| Crystal | Case | Theory | Remark | Result |
|---|---|---|---|---|
| S at the asymmetric 104° grain boundary (2 -3 5)/(-1 0 -1) in MnP-type NiSi | energetically lowest configuration sampled, 3.16 solute atoms per square nanometre | RPBE | not checked against measurements; the solute changed the boundary's structure; counted from an added atom in the bulk, though it's lower there on a host's site; a lower structure may exist | segregation energy from an interstitial site in bulk NiSi (negative if bound) (mean per solute atom) -2.92 eV |
| interstitial F at the coincidence interface of Pnma NiSi(010) with Ta-terminated WC-type TaN(0001) | 1 solute per 1.42 nm², 5:19 surface unit cell match, twist angle 7.4°, TaN strain 3.5% and -3% | RPBE | not checked against measurements; an idealized interface, with no sites tried inside the TaN | E_seg at the most stable site, relative to a bulk NiSi interstitial site (negative = bound) -2.21 eV |